With transition-state theory on r2SCAN+rVV10, we obtain for the etch step (*Si)SiF3 + Cl(g) → *Si• + SiClF3(g) (Cl• breaking the last Si-Si back bond; once the site has reacted with 2 F2) on Si(100) 2×1 with both atoms of every dimer bearing one F (A = 1.18 nm² per surface cell) (remark: this method missed its lab check on barriers; a barrierless path may exist; semilocal DFT tends to lower or remove radicals' barriers; without the halogen atom's spin-orbit coupling) a log10 of the rate of crossing the barrier in s⁻¹ (from the gas at 1 Torr, per free site, 25 °C) of 4.7, a log10 of the rate of crossing the barrier in s⁻¹ (from the gas at 1 Torr, per free site, 250 °C) of 4.5 and a log10 of the rate of crossing the barrier in s⁻¹ (from the gas at 1 Torr, per free site, 600 °C) of 4.5.
With ωB97M-V/SMD//B3LYP-D4, we obtain for the aqueous cleavage of the Si-H bond of SiH(OH)2-H by OH⁻ (3 further explicit waters, etchant at 1 mol/L, associative path) (remark: this method missed its lab check) an electronic energy of the product complex relative to the separated reactants of -141.6 kJ/mol.
Calculations on heavily doped AlP (F-43m) with 1.56% substitution of P by C ([C] = 3.8×10²⁰ cm⁻³) (periodic charge-neutral doping, pristine r2SCAN lattice constants, SOC not included) with r2SCAN meta-GGA (remark: not checked against measurements) yield a Fermi level below the valence band edge (undoped host with as many holes in rigid bands) of 0.080 eV and a density of states at the Fermi level (undoped host with as many holes in rigid bands) of 6.9e+21 per eV per cm³.
With optB88-vdW on rev-vdW-DF2 geometries, we obtain for an ordered monolayer of the thiol C18H38S (R-SH → RS* + H*, R = octadecyl, H* on a surface anion) on bare tetragonal SrTiO3(001), SrO-ended (remark: this kind of calculation missed its lab check; at one density or more, protons moved, so the layer isn't quite the equation's product) a packing density with the lowest energy per molecule (out of 3.3 and 4.95) of 3.30 molecules/nm².
With PBE0-D3(BJ)//ωB97X-D3(BJ), we obtain for the product complex of the gas-phase ligand exchange GeCl3CH3 + Al(CH3)3 → GeCl2(CH3)2 + Al(CH3)2Cl (singlet) (remark: not checked against measurements) an enthalpy at 298 K relative to the separated reactants of -155.7 kJ/mol.
With PBEsol on rescaled r2SCAN geometries, we obtain for a freestanding [110]-oriented nanowire, 1.07 nm in diameter, of ZrN (zirconium nitride) [Fm-3m] (Zr<sub>12</sub>N<sub>12</sub> per period, 24 atoms in total) (remark: not checked against measurements) an excess energy over the bulk crystal (0 K) of 0.739 eV/atom and an excess energy per nominal surface area (0 K) of 2.66 J/m².
Calculations on the formation of PtH(SiCl₃)Cl₂(CO)₂ from PtCl₂(CO)₂ and SiHCl₃ by gas-phase oxidative addition with r2SCAN-D4//ωB97X-D3(BJ) (remark: the same calculation in ωB97M-V missed its lab check on transition metals' reaction enthalpies) yield a reaction enthalpy at 298 K of 35.9 kJ/mol.
Calculations on a surface O atom (bonded to 3 Mo, and to Hf of the adsorbate; 0.2 Å above the adsorbate-free surface's top heavy atom) beside intact adsorbed HfCp2Cl2 on Mo(110) with half a monolayer of O adsorbed at three-fold hollows in a (2×1) pattern (areal coverage of 0.89 per square nanometer) with r2SCAN+rVV10 yield a shortest bond length O-Mo of 2.09 Å, a longest bond length O-Mo of 2.20 Å and a bond length O-Hf (to the adsorbate) of 2.15 Å.
With r2SCAN+rVV10, we obtain for a Cl atom (in Cl3Ti; bonded to Ti, and to Zr of the surface; Cl-Ti 2.38 Å, Cl-surface Zr 2.76 Å) of the adsorbed product of the step O-H* + TiCl4 → O-TiCl3* + HCl on hydroxylated monoclinic ZrO2(-111), with 4.5 bridging OH per nm² (coverage 0.75 per nm²) (remark: the product may have lower forms) a height above the adsorbate-free surface's top heavy atom of 1.1 Å.
Calculations on Be migration by the vacancy mechanism in CoSi2 [Fm-3m] (on Si's site, paired with a vacancy of Si) with RPBE on r2SCAN geometries (remark: not checked against measurements) yield a solute-vacancy binding energy (positive if they attract) of 0.04 eV.
Calculations on the gas-phase ligand metathesis Rh(hfac)(CO)₂ + AlCl₃ → RhCl(CO)₂ + Al(hfac)Cl₂ (hfac: hexafluoroacetylacetonate) with r2SCAN-D4//ωB97X-D3(BJ) (remark: not checked against measurements) yield a reaction enthalpy at 298 K of -25.2 kJ/mol.
With transition-state theory on ωB97M-V//r2SCAN+rVV10, we obtain for the reaction MeOH → OMe* + H* (dissociative adsorption) on unpassivated AlN(10-10) surface (lateral cell area of 0.93 nm²) (remark: r2SCAN+rVV10 missed its lab check on barriers) a log10 of the rate constant of crossing the barrier in s⁻¹ (from the adsorbed state, 100 °C) of 11.8, a log10 of the rate constant of crossing the barrier in s⁻¹ (from the adsorbed state, 200 °C) of 12.0, a log10 of the rate constant of crossing the barrier in s⁻¹ (from the adsorbed state, 300 °C) of 12.1 and a log10 of the rate constant of crossing the barrier in s⁻¹ (from the adsorbed state, 400 °C) of 12.2.
Calculations on *AlCl₂I → *AlCl₂ + *I on Ni₂Al₃(101̄1) (Al-terminated) with r2SCAN+rVV10//rev-vdW-DF2 (remark: the same calculation in rev-vdW-DF2 missed its lab check) yield an activation barrier from the adsorbed reactant of 0.34 eV and an energy of the transition state relative to the gas-phase reactant of -2.47 eV.
With r2SCAN meta-GGA, we obtain for a Zn atom (bonded to 4 O; 3.94 Å from the defect) at an O vacancy holding one H (charge -1; as H on metal; the missing O was bonded to 2 In and 2 Zn; nearest metals Zn at 1.9 Å, In at 1.9 Å, Zn at 2.1 Å, In at 2.4 Å and Zn at 2.7 Å) in amorphous In-Zn-O with In:Zn = 1:3 (remark: not checked against measurements; a learned potential made the glass; it may ionize in a larger cell; metals trap two of the electrons, and in HSE06 such forms are almost never as stable as charge +1; without the cell's charged background, about 0.2 eV higher per unit of positive charge; with the core hole its sign may differ) an initial-state Zn 1s binding-energy shift (relative to its element's mean in the defect-free film) of 0.04 eV and an initial-state Zn 1s binding-energy shift (relative to the same atom without the defect) of 0.12 eV.
With r2SCAN+rVV10, we obtain for the reaction Co(C5H5)(CO)* → Co(C5H5)* + CO* (further dissociation; following CoCp(CO)2 → Co(C5H5)(CO)* + CO*; the grafted Co is bonded to four W of the surface) on pristine W(110) surface (lateral cell area of 1.13 nm²) (remark: not checked against measurements) an activation barrier of 0.44 eV and a reverse barrier of 0.00 eV.
With r2SCAN+rVV10, we obtain for an N atom (in C9H17HfN2; bonded to 2 C and Hf; one of 2 alike) of reacted HfCp(NMe2)3 (split into C9H17HfN2 (on Ge) and C2H6N (on Si)) on buckled-dimer Si<sub>0.5</sub>Ge<sub>0.5</sub>(100)p(2×2) surface without adsorbates (areal coverage of 0.82 per square nanometer) (remark: one random arrangement of the alloy; other products may be lower) a shortest bond length N-C of 1.44 Å, a longest bond length N-C of 1.45 Å, a bond length N-Hf of 2.03 Å and a height above the adsorbate-free surface's top heavy atom of 3.5 Å.